Q: What does DFT (PBEsol) give for Mg4GeS2O3 (space group Cm)?
A: The E_form is -1.73 eV atom⁻¹.

Task: estimate the r2SCAN meta-GGA result for ordered Mg0.75Zn0.25O (space group C2/m).
Answer: E_form -2.67 eV atom⁻¹

Q: What does OFR2 give for MgY2Cu (space group P4/mmm)?
A: The E_form is -0.16 eV atom⁻¹.

Q: What does PET-OMat-S (machine-learned potential) give for InAl3As2P2 (space group P3m1)?
A: The E_form is -0.45 eV atom⁻¹.